Simulation summary

| formula | space group | system | theory | remark | result |
|---|---|---|---|---|---|
| trigonal S2Te2VW | P3m1 | - | HSE06 hybrid DFT | - | density of states within about 0.2 eV of the Fermi level 0.078 states/eV per atom; spin polarisation near the Fermi level 77.45 %; largest spin moment on one atom 1.181 μB |
| Mg$_{2}$NiAg | #123 | - | r2SCAN meta-GGA | - | density of states within about 0.2 eV of the Fermi level 0.451 states/eV per atom; mean Fermi velocity 6.463 10⁵ m/s; Drude plasma energy (mean over directions) 6.996 eV; Drude plasma energy (in the basal plane) 6.855 eV; Drude plasma energy (along c) 7.270 eV; resistivity times mean free path, ρλ (mean over directions) 8.704 10⁻¹⁶ Ω m² |
| BaPtSnGe2 | I4mm | - | r2SCAN meta-GGA | - | density of states within about 0.2 eV of the Fermi level 0.362 states/eV per atom; Drude plasma energy (mean over directions) 4.967 eV; Drude plasma energy (in the basal plane) 5.355 eV; Drude plasma energy (along c) 4.083 eV; resistivity times mean free path, ρλ (mean over directions) 17.02 10⁻¹⁶ Ω m²; resistivity times mean free path, ρλ (in the basal plane) 15.13 10⁻¹⁶ Ω m² |
| Ti$_{2}$CoAl$_{3}$ | #166 | at 8 GPa | DFT-LDA | - | density of states within about 0.2 eV of the Fermi level 1.015 states/eV per atom |
| ScIrCoAl | #216 | - | DFT-LDA | - | density of states within about 0.2 eV of the Fermi level 0.161 states/eV per atom; mean Fermi velocity 3.594 10⁵ m/s |
| LaZn$_{2}$Ge$_{2}$ | #12 | - | SCAN | - | density of states within about 0.2 eV of the Fermi level 0.360 states/eV per atom |
| Mg$_{2}$ScPd$_{2}$ | #12 | - | r²SCAN+SOC | - | density of states within about 0.2 eV of the Fermi level 0.460 states/eV per atom |
| Mg$_{2}$ZrTaN$_{4}$ | #10 | - | DFT (PBEsol) | - | density of states within about 0.2 eV of the Fermi level 0.202 states/eV per atom; shear modulus (Hill average) 146.7 GPa; Young's modulus (Hill average) 356.3 GPa; Poisson's ratio (Hill average) 0.215; longitudinal speed of sound in a polycrystal 7.451 km/s; transverse speed of sound in a polycrystal 4.492 km/s |
| SrMgAl | #129 | - | HSE06 hybrid DFT | - | density of states within about 0.2 eV of the Fermi level 0.627 states/eV per atom; shear modulus (Hill average) 14.69 GPa; Young's modulus (Hill average) 38.25 GPa; elastic constant C11 53.57 GPa; elastic constant C12 17.60 GPa; elastic constant C13 28.99 GPa |
| ScMn5 | F-43m | - | TPSS | not the ground state | density of states within about 0.2 eV of the Fermi level 1.736 states/eV per atom; spin polarisation near the Fermi level -67.03 %; largest spin moment on one atom 3.893 μB |
| T′-phase lanthanum cuprate | - | -1% biaxial strain in the (001) plane | r2SCAN meta-GGA | - | density of states within about 0.2 eV of the Fermi level 0.103 states/eV per atom; energy relative to the unstrained cell 2.972 meV/atom; mean in-plane stress, positive in tension -3.361 GPa |
| CaIrCoSi$_{2}$ | #119 | - | vdW-DF3-opt2 | - | density of states within about 0.2 eV of the Fermi level 0.342 states/eV per atom |
| Mn$_{7}$Al$_{2}$ | #164 | - | HSE06 hybrid DFT | - | density of states within about 0.2 eV of the Fermi level 0.378 states/eV per atom; spin polarisation near the Fermi level -40.85 %; largest spin moment on one atom 4.391 μB |
| Fe$_{3}$GeAl$_{2}$ | #123 | - | HSE03 | doubtful: the cell isn't fully relaxed | density of states within about 0.2 eV of the Fermi level 0.450 states/eV per atom; spin polarisation near the Fermi level -54.18 %; largest spin moment on one atom 2.762 μB |
| CaAg3Si2 | Cmmm | - | optB88-vdW | - | density of states within about 0.2 eV of the Fermi level 0.334 states/eV per atom |
| Na2Ga2S3Se | R3m | on the lattice of In2Ga2S3Se | r2SCAN meta-GGA | - | density of states within about 0.2 eV of the Fermi level 0.670 states/eV per atom |